Calculated properties

| crystal | symmetry | case | theory | substitution energy [eV] |
|---|---|---|---|---|
| Al1 Ge2 La1 Ti1 | I4̄m2 | Mo at the Ti position (MoTi), 1 in 5 | GGA-PBEsol | 1.2 |